Crystal & Space group & Functional & Remark & Calculated smallest valence-to-conduction band separation at the same k-point [eV] \\
\hline
KTl3CrF5 & R32 & r2SCAN+U & - & 1.30 \\
FeCl2 & I-42d & r2SCAN+U & - & 2.91 \\
ordered Ta0.5Nb0.5N & Imm2 & DFT-r2SCAN & - & 0.57 \\
CsKSe & R-3m & DFT-PBE & - & 2.07 \\
LiDyS2 & R-3m & DFT-HSE06 & 4f levels left out & 3.42 \\
Zn3Be2O5 & P2_1 & DFT-PBE & - & 2.33 \\
FeV2SbO8 & Cmmm & r2SCAN+U & - & 1.17 \\
Ba2AuN & Fd-3m & DFT-HSE06 & - & 1.03 \\
Sb3O6TeCl & Cm & DFT-HSE06 & - & 4.03 \\
Co2SbO6 & P-31m & r2SCAN+U & - & 0.86 \\
Rb2NaAu3Bi2 & P2/m & DFT-HSE06 & - & 1.01 \\
Li4MgAs2 & R-3m & DFT-HSE06 & - & 1.80 \\
SbSe2I7 & P2_1/m & DFT-HSE06 & - & 1.10 \\
La(OH)3·5H2O & Cm & r2SCAN+rVV10 & - & 4.92 \\
Rb2NiPdF6 & P4/mmm & r2SCAN+U & - & 1.88 \\
YScS3 & Pnma & DFT-r2SCAN & - & 2.26 \\